According to LAK + Boltzmann transport, hcp Ru(10-10) with one adsorbed H atom per cell (cut with its top layer 0.78 Å above the next, 92 Å² surface cell) (remark: the same calculation in r2SCAN missed its lab check) has a degree of diffuse electron scattering, 1 - p (0 when purely specular) of 0.568, an excess resistivity × film thickness per surface, thick-film limit, mean over current directions of 3.84 μΩ cm nm, a dρ/d(1/t) per surface in the thick-film limit, J ∥ [1-210] of 4.55 μΩ cm nm, a dρ/d(1/t) per surface in the thick-film limit, J ∥ [0001] of 3.12 μΩ cm nm, a diffuse scattering cross section per defect of 10.2 Å² and an increase in ρt over the clean surface, normalized to 1 defect per nm² of 0.69 μΩ cm nm.

At the PBEsol + Boltzmann transport level, H adatom on fcc Ir(111), one per surface cell (102 Å² surface cell) (remark: the same calculation in r2SCAN missed its lab check) shows a degree of diffuse electron scattering, 1 - p (0 when purely specular) of 0.634, a surface-scattering contribution to the resistivity–thickness product per surface, thick-film limit of 3.72 μΩ cm nm, a diffuse scattering cross section per defect of 10.0 Å² and an increase in ρt over the clean surface, normalized to 1 defect per nm² of 0.59 μΩ cm nm.

According to LAK + Boltzmann transport, Al-terminated C15 Al2La(111) with a flat, clean surface (cut with its top layer 1.76 Å above the next (La) layer, primitive surface cell) (remark: the same calculation in r2SCAN missed its lab check on pure metals) has a degree of diffuse electron scattering, 1 - p (0 when purely specular) of 0.894, a surface-scattering contribution to the resistivity–thickness product per surface, thick-film limit of 28.10 μΩ cm nm, a degree of diffuse electron scattering 1 - p without relaxation (0 when purely specular) of 0.908 and a surface-scattering contribution to the resistivity–thickness product per surface, thick-film limit, for fully diffuse scattering (p = 0) of 31.44 μΩ cm nm.

According to PBEsol + Boltzmann transport, body-centred cubic molybdenum (211) surface carrying one chlorine adatom per surface cell (146 Å² surface cell) (remark: the same calculation in r2SCAN missed its lab check) has a degree of diffuse electron scattering, 1 - p (0 when purely specular) of 0.503, an excess resistivity × film thickness per surface, thick-film limit, mean over current directions of 5.60 μΩ cm nm, a dρ/d(1/t) per surface in the thick-film limit, J ∥ [1-1-1] of 4.74 μΩ cm nm, a dρ/d(1/t) per surface in the thick-film limit, J ∥ [01-1] of 6.45 μΩ cm nm, a diffuse scattering cross section per defect of 11.0 Å² and an increase in ρt over the clean surface, normalized to 1 defect per nm² of 1.23 μΩ cm nm.

According to r2SCAN + Boltzmann transport, body-centred cubic tungsten (110) surface carrying one hydrogen adatom per surface cell (114 Å² surface cell) (remark: this method missed its lab check) has a degree of diffuse electron scattering, 1 - p (0 when purely specular) of 0.106, an excess resistivity × film thickness per surface, thick-film limit, mean over current directions of 1.54 μΩ cm nm, a dρ/d(1/t) per surface in the thick-film limit, J ∥ [001] of 1.65 μΩ cm nm, a dρ/d(1/t) per surface in the thick-film limit, J ∥ [1-10] of 1.43 μΩ cm nm, a diffuse scattering cross section per defect of 7.4 Å² and an increase in ρt over the clean surface, normalized to 1 defect per nm² of 1.08 μΩ cm nm.

At the r2SCAN + Boltzmann transport level, Al-terminated CsCl-type RuAl(100) with 7.7 O atoms per nm², deposited at random and annealed (mean of 2 samples, 142 Å² surface cell) (remark: this method missed its lab check on pure metals; a wider cell would probably scatter more) shows a degree of diffuse electron scattering, 1 - p (0 when purely specular) of 0.538 and a surface-scattering contribution to the resistivity–thickness product per surface, thick-film limit of 4.49 μΩ cm nm.

According to PBEsol + Boltzmann transport, fcc Cu(110) roughened by a half-monolayer strip of its own atoms between two straight steps (steps about 14.3 Å apart, 72 Å² surface cell) (remark: the same calculation in r2SCAN missed its lab check) has a degree of diffuse electron scattering, 1 - p (0 when purely specular) of 0.234, an excess resistivity × film thickness per surface, thick-film limit, mean over current directions of 3.07 μΩ cm nm, a product of film thickness and extra resistivity from each surface of a thick film, in the [1-10] direction along the step edges of 0.82 μΩ cm nm and a Δρ·d per surface (thick-film limit, current along [001], across the steps) of 5.31 μΩ cm nm.

At the PBEsol + Boltzmann transport level, bare, flat fcc Rh(210) surface (primitive surface cell) (remark: the same calculation in r2SCAN missed its lab check) shows a degree of diffuse electron scattering, 1 - p (0 when purely specular) of 0.874, an excess resistivity × film thickness per surface, thick-film limit, mean over current directions of 5.54 μΩ cm nm, a dρ/d(1/t) per surface in the thick-film limit, J ∥ [001] of 5.99 μΩ cm nm, a dρ/d(1/t) per surface in the thick-film limit, J ∥ [1-20] of 5.08 μΩ cm nm, a degree of diffuse electron scattering 1 - p without relaxation (0 when purely specular) of 0.875 and a surface-scattering contribution to the resistivity–thickness product per surface, thick-film limit, for fully diffuse scattering (p = 0) of 6.34 μΩ cm nm.

At the PBEsol + Boltzmann transport level, Si-terminated C54 TiSi2(010) with one adsorbed Cl atom per cell (cut with its top layer 0.72 Å above the next (Ti) layer, 163 Å² surface cell, with a the shortest axis and c the longest) (remark: the same calculation in r2SCAN missed its lab check on pure metals; the bare face reconstructs in this cell) shows a degree of diffuse electron scattering, 1 - p (0 when purely specular) of 0.499, an excess resistivity × film thickness per surface, thick-film limit, mean over current directions of 9.67 μΩ cm nm, a dρ/d(1/t) per surface in the thick-film limit, J ∥ [100] of 6.74 μΩ cm nm, a dρ/d(1/t) per surface in the thick-film limit, J ∥ [001] of 12.73 μΩ cm nm, a diffuse scattering cross section per defect of 12.5 Å² and an increase in ρt over the clean surface, normalized to 1 defect per nm² of 2.43 μΩ cm nm.

According to PBEsol + Boltzmann transport, flat, uncovered (111) face of IrAl in the CsCl structure, ending in a layer of Al atoms (primitive surface cell) (remark: the same calculation in r2SCAN missed its lab check on pure metals) has a degree of diffuse electron scattering, 1 - p (0 when purely specular) of 0.696, a surface-scattering contribution to the resistivity–thickness product per surface, thick-film limit of 28.60 μΩ cm nm, a degree of diffuse electron scattering 1 - p without relaxation (0 when purely specular) of 0.699 and a surface-scattering contribution to the resistivity–thickness product per surface, thick-film limit, for fully diffuse scattering (p = 0) of 41.12 μΩ cm nm.

At the LAK + Boltzmann transport level, MnP-type PdSi(010) with one adsorbed C atom per cell (137 Å² surface cell) (remark: the same calculation in r2SCAN missed its lab check on pure metals) shows a degree of diffuse electron scattering, 1 - p (0 when purely specular) of 0.794, an excess resistivity × film thickness per surface, thick-film limit, mean over current directions of 17.99 μΩ cm nm, a dρ/d(1/t) per surface in the thick-film limit, J ∥ [100] of 15.12 μΩ cm nm, a dρ/d(1/t) per surface in the thick-film limit, J ∥ [001] of 20.85 μΩ cm nm, a diffuse scattering cross section per defect of 42.1 Å² and an increase in ρt over the clean surface, normalized to 1 defect per nm² of 9.53 μΩ cm nm.

According to PBEsol + Boltzmann transport, a fluorite PtAl2(110) slab carrying one C adatom per surface supercell (148 Å² surface cell) (remark: the same calculation in r2SCAN missed its lab check on pure metals) has a degree of diffuse electron scattering, 1 - p (0 when purely specular) of 0.640, an excess resistivity × film thickness per surface, thick-film limit, mean over current directions of 9.28 μΩ cm nm, a dρ/d(1/t) per surface in the thick-film limit, J ∥ [1-10] of 9.04 μΩ cm nm, a dρ/d(1/t) per surface in the thick-film limit, J ∥ [001] of 9.51 μΩ cm nm, a diffuse scattering cross section per defect of 41.8 Å² and an increase in ρt over the clean surface, normalized to 1 defect per nm² of 6.06 μΩ cm nm.